DFT results

amorphous InGaZnO4, 12 O atoms (those within 4 Å of the defect) at an O vacancy (charge +2; the missing O was bonded to 2 In, 1 Ga and 1 Zn; nearest metals In at 2.3 Å, In at 2.3 Å, Zn at 2.5 Å, Ga at 2.9 Å and Ga at 3.2 Å) by r2SCAN meta-GGA (remark: not checked against measurements; a learned potential made the glass; without the cell's charged background, about 0.2 eV higher per unit of positive charge) → site-averaged initial-state O 1s CLBE shift relative to the same sites without the defect 0.25 eV
a-InGaZnO (In:Ga:Zn = 2:1:1), 99 O atoms, pristine, quenched model 7 by r2SCAN meta-GGA (remark: not checked against measurements; a learned potential made the glass) → mean O 1s core-level binding-energy shift for the 4 sites with 1 In, 1 Ga and 2 Zn nearest neighbors (initial state, relative to the mean of all O sites) -0.03 eV
amorphous In3GaZn2O8 capped with amorphous Al2O3, model's 6 O atoms bonded to one Ga, one In and one Zn in the amorphous In3GaZn2O8 in a stack by PBEsol on HSE06 geometries (remark: atoms' shifts narrowly missed their lab check; one small model of the interface) → site-averaged O 1s XPS binding energy shift from the mean peak position inside the amorphous In3GaZn2O8 (initial-state approximation) -0.11 eV, lower end of the range of initial-state O 1s binding energy shifts from the average line inside the amorphous In3GaZn2O8 -0.78 eV, maximum initial-state O 1s XPS chemical shift, measured from the mean peak position inside the amorphous In3GaZn2O8 0.30 eV
a-InGaZnO (In:Ga:Zn = 1:1:2), 16 O atoms (those within 4 Å of the defect) at an O vacancy holding two H (charge 0; as two H on metals; the missing O was bonded to 1 In and 3 Zn; nearest metals Zn at 1.8 Å, In at 2.1 Å, Zn at 2.1 Å, Zn at 2.6 Å and Zn at 3.5 Å) by r2SCAN meta-GGA (remark: not checked against measurements; a learned potential made the glass) → site-averaged initial-state O 1s CLBE shift relative to the same sites without the defect 0.08 eV
HfO2/SiO2:N/Si(001), model's 4 O atoms bonded to two Si and one Hf in the amorphous SiO2 on the channel's upper face in a stack by PBEsol on HSE06 geometries (remark: atoms' shifts narrowly missed their lab check; one small model of the interface) → average oxygen 1s binding-energy shift without final-state effects, measured from the mean line position inside the amorphous SiO2 on the channel's upper surface 0.92 eV, lowest initial-state O 1s binding energy relative to its average within the amorphous SiO2 film on the top face of the channel 0.44 eV, maximum initial-state O 1s core-level shift relative to the mean line inside the amorphous SiO2 on the upper face of the channel 1.45 eV
amorphous SiO2 between W(110) electrodes with 1.8 more O per nm², model's 4 O atoms bonded to two W and one Si in the amorphous SiO2 in a stack by PBEsol on r²SCAN geometries (remark: atoms' shifts narrowly missed their lab check; one small model of the interface; the stack has a lower, rebuilt form; the shift's zero is unsure by a few tenths of an eV) → average initial-state O 1s chemical shift referenced to the mean peak position in amorphous SiO2 between 3 and 5.5 Å from the metal 0.30 eV, minimum initial-state O 1s core-level shift relative to the mean line in amorphous SiO2 3 to 5.5 Å from the metal 0.20 eV, O 1s ΔBE (initial state, max) vs. the a-SiO2 average at 3–5.5 Å from the metal 0.34 eV
amorphous InGaZnO4 capped with amorphous SiO2 (model no. 2), model's 6 O atoms bonded to two In and one Si in the amorphous SiO2 in a stack by PBEsol on HSE06 geometries (remark: atoms' shifts narrowly missed their lab check; one small model of the interface; includes this model's interface dipole) → site-averaged O 1s XPS binding energy shift from the mean peak position inside the amorphous InGaZnO4 (initial-state approximation) 0.04 eV, lower end of the range of initial-state O 1s binding energy shifts from the average line inside the amorphous InGaZnO4 -0.58 eV, maximum initial-state O 1s XPS chemical shift, measured from the mean peak position inside the amorphous InGaZnO4 0.73 eV
non-crystalline In-Zn oxide of metal composition In:Zn = 5:1, 15 O atoms (those within 4 Å of the defect) at an O vacancy holding two H (charge 0; as two H on metals; the missing O was bonded to 3 In; nearest metals In at 2.0 Å, In at 2.1 Å, In at 2.3 Å, In at 2.8 Å and In at 3.3 Å) by r2SCAN meta-GGA (remark: not checked against measurements; a learned potential made the glass) → site-averaged initial-state O 1s CLBE shift relative to the same sites without the defect -0.01 eV
amorphous In-Ga-Zn oxide (In:Ga:Zn = 3:1:2), 96 O atoms, defect-free, quenched sample 3 by r2SCAN meta-GGA (remark: not checked against measurements; a learned potential made the glass) → mean O 1s core-level binding-energy shift in the initial-state approximation for the 3 sites coordinated by 1 Ga and 3 Zn, referenced to the mean of all O sites 0.00 eV, mean O 1s core-level binding-energy shift in the initial-state approximation for the 10 sites coordinated by 2 In and 1 Ga, referenced to the mean of all O sites -0.01 eV, mean O 1s core-level binding-energy shift for the 4 sites with 2 In, 1 Ga and 1 Zn nearest neighbors (initial state, relative to the mean of all O sites) 0.20 eV, mean O 1s core-level binding-energy shift in the initial-state approximation for the 7 sites coordinated by 2 In and 1 Zn, referenced to the mean of all O sites -0.22 eV, mean O 1s core-level binding-energy shift in the initial-state approximation for the 8 sites coordinated by 2 In and 2 Zn, referenced to the mean of all O sites -0.02 eV, initial-state O 1s core-electron binding energy (CEBE) relative to the mean of all O atoms, averaged across the 6 with bonds to 3 In -0.26 eV
amorphous Al2O3 capped with amorphous HfO2, model's 15 O atoms bonded to two Hf and one Al in the amorphous HfO2 in a stack by PBEsol on HSE06 geometries (remark: atoms' shifts narrowly missed their lab check; one small model of the interface) → site-averaged O 1s XPS binding energy shift from the mean peak position inside the amorphous HfO2 (initial-state approximation) -0.06 eV, lower end of the range of initial-state O 1s binding energy shifts from the average line inside the amorphous HfO2 -0.45 eV, maximum initial-state O 1s XPS chemical shift, measured from the mean peak position inside the amorphous HfO2 0.24 eV
amorphous SiO2 capped with amorphous Y2O3, model's 5 O atoms bonded to three Y and one Si in the amorphous SiO2 in a stack by PBEsol on HSE06 geometries (remark: atoms' shifts narrowly missed their lab check; one small model of the interface; includes this model's interface dipole) → site-averaged O 1s XPS binding energy shift from the mean peak position inside the amorphous Y2O3 (initial-state approximation) 0.94 eV, lower end of the range of initial-state O 1s binding energy shifts from the average line inside the amorphous Y2O3 0.59 eV, maximum initial-state O 1s XPS chemical shift, measured from the mean peak position inside the amorphous Y2O3 1.18 eV
a-InGaZnO (In:Ga:Zn = 4:1:1), 12 O atoms (those within 4 Å of the defect) at interstitial H (charge -1; as H on metal; nearest metals Zn at 1.8 Å, In at 1.8 Å, In at 2.8 Å, Ga at 2.9 Å and In at 3.0 Å) by r2SCAN meta-GGA (remark: not checked against measurements; a learned potential made the glass; usually not the lowest form at this charge; without the cell's charged background, about 0.2 eV higher per unit of positive charge) → site-averaged initial-state O 1s CLBE shift relative to the same sites without the defect -0.09 eV
a-InGaZnO (In:Ga:Zn = 1:3:6), 11 non-hydroxyl O atoms (those within 4 Å of the defect) at interstitial H (charge -1; as a hydroxyl; nearest metals Zn at 2.3 Å, Zn at 2.4 Å, Ga at 2.4 Å, Zn at 2.7 Å and Zn at 2.9 Å) by r2SCAN meta-GGA (remark: not checked against measurements; a learned potential made the glass; metals trap two of the electrons, and in HSE06 such forms are almost never as stable as charge +1; without the cell's charged background, about 0.2 eV higher per unit of positive charge) → site-averaged initial-state O 1s CLBE shift relative to the same sites without the defect 0.03 eV
amorphous In-Zn oxide (In:Zn = 1:3), 15 O atoms (those within 4 Å of the defect) at an O vacancy holding two H (charge 0; as two H on metals; the missing O was bonded to 2 In and 2 Zn; nearest metals Zn at 1.9 Å, Zn at 2.3 Å, In at 2.4 Å, In at 2.6 Å and Zn at 2.7 Å) by r2SCAN meta-GGA (remark: not checked against measurements; a learned potential made the glass; includes a lasting rearrangement of the glass) → site-averaged initial-state O 1s CLBE shift relative to the same sites without the defect 0.03 eV
a-InGaZnO (In:Ga:Zn = 3:1:1), 13 O atoms (those within 4 Å of the defect) at an O vacancy holding one H (charge +1; as H on metal; the missing O was bonded to 3 In and 1 Ga; nearest metals Ga at 2.0 Å, In at 2.3 Å, In at 2.4 Å, In at 2.5 Å and In at 2.9 Å) by r2SCAN meta-GGA (remark: not checked against measurements; a learned potential made the glass; without the cell's charged background, about 0.2 eV higher per unit of positive charge) → site-averaged initial-state O 1s CLBE shift relative to the same sites without the defect 0.20 eV
amorphous InGaZn4O7 capped with amorphous Al2O3, model's 2 O atoms bonded to three In and one Zn in the amorphous InGaZn4O7 in a stack by PBEsol on HSE06 geometries (remark: atoms' shifts narrowly missed their lab check; one small model of the interface) → site-averaged O 1s XPS binding energy shift from the mean peak position inside the amorphous InGaZn4O7 (initial-state approximation) 0.00 eV, lower end of the range of initial-state O 1s binding energy shifts from the average line inside the amorphous InGaZn4O7 -0.34 eV, maximum initial-state O 1s XPS chemical shift, measured from the mean peak position inside the amorphous InGaZn4O7 0.34 eV
amorphous SiO2 capped with amorphous ZrO2, model's 56 O atoms bonded to two Si in the amorphous SiO2 in a stack by PBEsol on HSE06 geometries (remark: atoms' shifts narrowly missed their lab check; one small model of the interface; includes this model's interface dipole) → site-averaged O 1s XPS binding energy shift from the mean peak position inside the amorphous ZrO2 (initial-state approximation) 0.09 eV, lower end of the range of initial-state O 1s binding energy shifts from the average line inside the amorphous ZrO2 -0.28 eV, maximum initial-state O 1s XPS chemical shift, measured from the mean peak position inside the amorphous ZrO2 0.55 eV
a-InGaZnO (In:Ga:Zn = 5:1:6), 11 O atoms (those within 4 Å of the defect) at an O vacancy (charge +2; the missing O was bonded to 1 In, 1 Ga and 2 Zn; nearest metals In at 2.2 Å, Zn at 2.6 Å, Zn at 2.8 Å, Ga at 2.9 Å and Zn at 3.0 Å) by r2SCAN meta-GGA (remark: not checked against measurements; a learned potential made the glass; the structure isn't a minimum in HSE06; without the cell's charged background, about 0.2 eV higher per unit of positive charge) → site-averaged initial-state O 1s CLBE shift relative to the same sites without the defect 0.11 eV
non-crystalline In-Ga oxide of metal composition In:Ga = 1:1, 12 O atoms (those within 4 Å of the defect) at an O vacancy holding one H (charge -1; as H on metal; the missing O was bonded to 2 In and 1 Ga; nearest metals In at 1.8 Å, In at 2.1 Å, Ga at 2.1 Å, In at 3.7 Å and Ga at 3.7 Å) by r2SCAN meta-GGA (remark: not checked against measurements; a learned potential made the glass; metals trap two of the electrons, and in HSE06 such forms are almost never as stable as charge +1; without the cell's charged background, about 0.2 eV higher per unit of positive charge) → site-averaged initial-state O 1s CLBE shift relative to the same sites without the defect -0.02 eV
amorphous In-Ga-Zn oxide (In:Ga:Zn = 1:1:4), 11 O atoms (those within 4 Å of the defect) at an O vacancy (charge 0; the missing O was bonded to 1 In and 3 Zn; nearest metals Zn at 1.5 Å, Zn at 1.7 Å, Zn at 1.8 Å, In at 2.3 Å and Zn at 3.3 Å) by r2SCAN meta-GGA (remark: not checked against measurements; a learned potential made the glass) → site-averaged initial-state O 1s CLBE shift relative to the same sites without the defect 0.15 eV
monoclinic HfO2(010) between Pt(111) electrodes, model's 49 O atoms bonded to three Hf in the monoclinic HfO2(010) in a stack by PBEsol on r²SCAN geometries (remark: atoms' shifts narrowly missed their lab check; one small model of the interface; the shift's zero is unsure by a few tenths of an eV) → average initial-state O 1s core-level shift relative to the mean binding energy 3–5.5 Å from the metal in monoclinic HfO2(010) -0.23 eV, lowest initial-state O 1s XPS chemical shift, referenced to the average peak position in monoclinic HfO2(010) between 3 and 5.5 Å from the metal -0.44 eV, O 1s initial-state CLS, maximum (ref. mean line in m-HfO2(010), 3–5.5 Å from metal) 0.21 eV
amorphous In-Ga-Zn oxide (In:Ga:Zn = 2:3:1), 13 O atoms (those within 4 Å of the defect) at an O vacancy holding one H (charge -1; as H on metal; the missing O was bonded to 1 In and 2 Ga; nearest metals Ga at 1.6 Å, Ga at 2.2 Å, In at 2.5 Å, Ga at 2.7 Å and Ga at 3.5 Å) by r2SCAN meta-GGA (remark: not checked against measurements; a learned potential made the glass; it may ionize in a larger cell; metals trap two of the electrons, and in HSE06 such forms are almost never as stable as charge +1; without the cell's charged background, about 0.2 eV higher per unit of positive charge) → site-averaged initial-state O 1s CLBE shift relative to the same sites without the defect -0.17 eV
non-crystalline In-Ga oxide of metal composition In:Ga = 1:5, 13 non-hydroxyl O atoms (those within 4 Å of the defect) at interstitial H (charge -1; as a hydroxyl; nearest metals Ga at 2.6 Å, Ga at 2.6 Å, Ga at 2.7 Å, Ga at 2.8 Å and Ga at 2.8 Å) by r2SCAN meta-GGA (remark: not checked against measurements; a learned potential made the glass; metals trap two of the electrons, and in HSE06 such forms are almost never as stable as charge +1; includes a lasting rearrangement of the glass; without the cell's charged background, about 0.2 eV higher per unit of positive charge) → site-averaged initial-state O 1s CLBE shift relative to the same sites without the defect -0.06 eV
a-InGaZnO (In:Ga:Zn = 4:2:3), 11 non-hydroxyl O atoms (those within 4 Å of the defect) at interstitial H (charge +1; as a hydroxyl; nearest metals Zn at 2.3 Å, Zn at 2.4 Å, Zn at 2.4 Å, In at 2.5 Å and Ga at 3.0 Å) by r2SCAN meta-GGA (remark: not checked against measurements; a learned potential made the glass; without the cell's charged background, about 0.2 eV higher per unit of positive charge) → site-averaged initial-state O 1s CLBE shift relative to the same sites without the defect 0.12 eV